| compound | space group | method | result |
|---|---|---|---|
| KAlPo₂ | I4/mcm, no. 140 | r2SCAN | high-frequency relative permittivity 7.01 |
| CsLuS₂ | P3̄m1, no. 164 | r2SCAN | high-frequency relative permittivity 4.67; min. optical phonon freq. 46 cm⁻¹; maximum phonon frequency ω_max 293 cm⁻¹ |
| LaScO3 | Imma | r2SCAN | high-frequency relative permittivity 4.67; lowest optical phonon frequency at Γ 79 cm⁻¹; max. Gamma-point phonon frequency (incl. LO/TO splitting) 694 cm⁻¹; mean infrared-active phonon frequency 107 cm⁻¹ |
| Cu₂HfTe₃ | C2/m, no. 12 | r2SCAN | high-frequency relative permittivity 14.20; lowest optical phonon frequency at Γ 41 cm⁻¹; max. Gamma-point phonon frequency (incl. LO/TO splitting) 209 cm⁻¹; Pekar factor 1/ε∞ − 1/ε_0 0.0162 |
| sodium magnesium fluoride | Pnma, no. 62 | r2SCAN | high-frequency relative permittivity 1.91 |
| Li2PdBr6 | P-31m | r2SCAN | high-frequency relative permittivity 5.12 |
| RbCdHfF7 | Cmcm | r2SCAN | high-frequency relative permittivity 2.22; lowest optical phonon frequency at Γ -41 cm⁻¹; max. Gamma-point phonon frequency (incl. LO/TO splitting) 599 cm⁻¹ |
| CsVWO₆ | C2, no. 5 | r2SCAN | high-frequency relative permittivity 5.06; min. optical phonon freq. -82 cm⁻¹; max. Gamma-point phonon frequency (incl. LO/TO splitting) 972 cm⁻¹; refractive index for light polarised along the slowest principal axis 2.34; largest principal Born effective charge of V 10.47 e |
| ordered Zr₀.₅Ti₀.₅O₂ | P2/c, no. 13 | r2SCAN | high-frequency relative permittivity 5.66; lowest optical phonon frequency at Γ 141 cm⁻¹; max. Gamma-point phonon frequency (incl. LO/TO splitting) 829 cm⁻¹; mean infrared-active phonon frequency 231 cm⁻¹; ionic dielectric constant ε_ion 22.9 |
| ordered LiGa₀.₅Al₀.₅Si | P4̄m2, no. 115 | HSE06 | high-frequency relative permittivity 14.79; lowest optical phonon frequency at Γ 144 cm⁻¹; max. Gamma-point phonon frequency (incl. LO/TO splitting) 419 cm⁻¹ |
| YAgO₂ | R3̄m, no. 166 | HSE06 | high-frequency relative permittivity 4.18; lowest optical phonon frequency at Γ 90 cm⁻¹; max. Gamma-point phonon frequency (incl. LO/TO splitting) 651 cm⁻¹ |
| Cd(OCN)₂ | P3̄m1, no. 164 | r2SCAN | high-frequency relative permittivity 2.67 |
| ZnSb₂O₃Cl₂ | Pnma, no. 62 | r2SCAN | high-frequency relative permittivity 3.95 |
| Na3TeF | P63/mmc | r2SCAN | high-frequency relative permittivity 3.75; min. optical phonon freq. 58 cm⁻¹; max. Gamma-point phonon frequency (incl. LO/TO splitting) 322 cm⁻¹; frequency of Na vibrating in phase with its periodic images 170 cm⁻¹ |
| CsLi₂Cl₃ | Imm2, no. 44 | r2SCAN | high-frequency relative permittivity 2.53; lowest optical phonon frequency at Γ 56 cm⁻¹; max. Gamma-point phonon frequency (incl. LO/TO splitting) 430 cm⁻¹; mean infrared-active phonon frequency 88 cm⁻¹ |
| K₂Be₂TeS₄ | C2/m, no. 12 | r2SCAN | high-frequency relative permittivity 5.23 |
| Ra₂PdZrO₆ | Fm3̄m, no. 225 | r2SCAN | high-frequency relative permittivity 6.82; min. optical phonon freq. 103 cm⁻¹; max. Gamma-point phonon frequency (incl. LO/TO splitting) 700 cm⁻¹; refractive index for light polarised along the slowest principal axis 2.61; largest principal Born effective charge of Zr 7.91 e |
| Mg2Te3O8 | C2/c | HSE06 | high-frequency relative permittivity 3.47; lowest optical phonon frequency at Γ 61 cm⁻¹; max. Gamma-point phonon frequency (incl. LO/TO splitting) 814 cm⁻¹ |
| YTiNbO₆ | P2₁/c, no. 14 | r2SCAN | high-frequency relative permittivity 5.34; min. optical phonon freq. 75 cm⁻¹; max. Gamma-point phonon frequency (incl. LO/TO splitting) 864 cm⁻¹ |
| Lu₂MoO₆ | C2/c, no. 15 | r2SCAN | high-frequency relative permittivity 4.60; lowest optical phonon frequency at Γ 72 cm⁻¹; max. Gamma-point phonon frequency (incl. LO/TO splitting) 880 cm⁻¹ |
| NaC₂O₂ | P2₁/c, no. 14 | r2SCAN | high-frequency relative permittivity 2.72 |
| Pb₂Sc₂O₅ | Pbam, no. 55 | r2SCAN | high-frequency relative permittivity 5.64; lowest optical phonon frequency at Γ 53 cm⁻¹; max. Gamma-point phonon frequency (incl. LO/TO splitting) 703 cm⁻¹ |
| Bi4Re2O13 | P21 | r2SCAN | high-frequency relative permittivity 4.41 |
| strontium hexaborate | P3₁, no. 144 | r2SCAN | high-frequency relative permittivity 2.35 |